Computed values

Σ11(113) GB in Ir with interstitial H at site 1 by LDA (Quantum ESPRESSO, on a learned potential's structure) => segregation energy per defect -0.352 eV, boundary energy 0.187 J/m²
O/Rh(1 ML)/Au(111) by the mean of r2SCAN and BEEF-vdW => O adsorption energy at 1/4 ML -2.95 eV, O adsorption energy from 1/4 to 1/2 ML -2.30 eV, O adsorption energy from 1/2 to 1 ML -1.99 eV, change in work function at 1/4 ML 0.07 eV, upright O vibration at 1/4 ML 299 cm⁻¹, energy of swapping the top two layers under oxygen 0.81 eV/atom
O_ads on (111)-oriented Pd by BEEF-vdW (VASP) => O adsorption energy at 1/4 ML -1.11 eV, O adsorption energy from 1/4 to 1/2 ML -0.572 eV, change in work function at 1/4 ML 0.62 eV
I hopping along Si³⁺-Si³⁺-O in amorphous SiO2 with an oxygen vacancy (entry 3: Si-Si 2.32 Å, Si-O-Si 119°) by hybrid DFT (HSE06) => formation energy relative to the atom in crystalline Si -1.66 eV, migration barrier 2.99 eV
substitutional Sn on Si site 1 of plane 4, with 4 Si nearest neighbors, in sample 4 of an amorphous Hf0.50Si0.50 contact to Si by a tunnelling model on HSE06 + SOC => log10 of the contact resistivity in Ω cm² -9.22
oxygen on Nb(110), after 1 L of O2 at 350 K by PET-MAD (a learned potential) => adsorption energy of the last O atoms -5.87 eV, mean O adsorption energy -5.86 eV
O_ads on (0001)-oriented Sc by r2SCAN (VASP, free layers: 2, k points: 12, layers: 4) => O adsorption energy at 1/4 ML -6.77 eV, O adsorption energy from 1/4 to 1/2 ML -6.71 eV, O adsorption energy from 1/2 to 1 ML -6.64 eV, change in work function at 1/4 ML -0.03 eV, upright O vibration at 1/4 ML 277 cm⁻¹
attack on H3Si–OSiH3 by two HF molecules by OrbMol (a learned potential, on PBE0 structures) => barrier 0.148 eV, reaction energy -0.204 eV
Si-site Ga at the junction of amorphous Ti0.50(Si,Ge)0.50 with Si0.5Ge0.5 (sample no. 11, layer 1, site no. 1, local environment: 2 Ge, 2 Si) by HSE06 + SOC => segregation energy from the bulk -0.665 eV, shift of the electron barrier 0.630 eV
silicon migration pathway O–Si(IV)–O at the interface between (001) silicon and SiO2 (model A, around site 19, 144° and 155° Si–O–Si angles) by PET-MAD (a learned potential) => formation energy relative to the atom in crystalline Si 3.09 eV, energy change in the hop 0.964 eV
oxygen on a monolayer of V on Rh(111) at +1.5% strain by PET-MAD (a learned potential) => O adsorption energy at 1/4 ML -6.58 eV, O adsorption energy from 1/4 to 1/2 ML -6.17 eV, O adsorption energy from 1/2 to 1 ML -5.28 eV, upright O vibration at 1/4 ML 521 cm⁻¹
Σ = 13 (510) CSL boundary in tungsten (second configuration) containing an impurity atom of sulfur in interstice 2 by DFT (r2SCAN) => segregation energy per defect -4.30 eV, excess volume 0.546 Å, specific resistance 1.160 fΩ m²
O_ads on (0001)-oriented Be by r2SCAN (VASP, free layers: 2, k points: 12, layers: 4) => O adsorption energy at 1/4 ML -4.01 eV, O adsorption energy from 1/4 to 1/2 ML -3.94 eV, O adsorption energy from 1/2 to 1 ML -1.89 eV, upright O vibration at 1/4 ML 497 cm⁻¹
silicon atom jump along the Si⁰–Ge–O pathway, where germanium replaces Si³⁺, in model A of the Si(001)–SiO2 interface (entry 5, with Si–Si length 2.33 Å and Si–O–Si bond angle 131°) by hybrid DFT (HSE06) => formation energy relative to the atom in crystalline Si 3.66 eV, energy change in the hop -0.0635 eV, migration barrier 1.09 eV
Mo Σ5(210) grain boundary with C at interstitial site 1 by PET-MAD (a learned potential) => segregation energy per defect -2.17 eV, excess volume 0.324 Å
oxygen on a monolayer of Ni on Pt on Ni(111) at +5% strain by PET-MAD (a learned potential) => O adsorption energy at 1/4 ML -4.23 eV, O adsorption energy from 1/4 to 1/2 ML -3.27 eV, O adsorption energy from 1/2 to 1 ML -1.42 eV, upright O vibration at 1/4 ML 517 cm⁻¹
2-fold supercell of the (11-24) ruthenium grain boundary with sulfur occupying interstice 1 by LDA (SIESTA, on a learned potential's structure, single-ζ) => specific resistance 0.6332 fΩ m²
O2 on W(110), with oxygen at 1/4 ML by the mean of r2SCAN and BEEF-vdW => O2 dissociation barrier 0.00 eV, O2 dissociative adsorption energy -7.75 eV, work function before O2 arrives 4.92 eV
a-Ti0.50Si0.50/Si contact sample #8 with Si-site In in the film (site #13, neighbors 6 × Ti, 1 × Si) by PET-MAD (a learned potential, unrelaxed) => segregation energy from the bulk 0.286 eV
the insertion of SiH(SiH3) into H3C-SiH3 by CCSD(T) (PySCF, basis: jun-cc-pV(T+d)Z) => insertion barrier 43.94 kJ/mol, reaction energy -219.25 kJ/mol, singlet-triplet gap of the attacker 57.77 kJ/mol
O→O hop of C across Si⁴⁺ at the (110) Si/SiO2 interface (model A, site 28, θ(Si–O–Si) = 143°, 150°) by PET-MAD (a learned potential) => formation energy relative to the atom in crystalline Si 4.68 eV, energy change in the hop 0.0864 eV
Σ = 13 (510) molybdenum grain boundary with S inserted into interstice 1 by LDA (CP2K, unrelaxed, minimal basis) => specific resistance 0.511 fΩ m²
Cu Σ5(100) twist GB containing two vacancies (one at the expanded site, one at the compressed site) by PET-MAD (a learned potential) => segregation energy per defect -0.472 eV, excess volume 0.600 Å
atomic oxygen on a -4.5% strained Ag(111) surface by r2SCAN (our DFT code, free layers: 2, k points: 12, layers: 4) => O adsorption energy at 1/4 ML -0.234 eV, change in work function at 1/4 ML 1.71 eV